First-principles data

Compound  Symmetry  Theory  Undoped electrical conductivity over relaxation time at 600 K [×10¹⁸ per Ω m s]  Undoped electrical conductivity over relaxation time at 900 K [×10¹⁸ per Ω m s]
Sr3As4  Fdd2  HSE06 + SOC  0.00015  0.011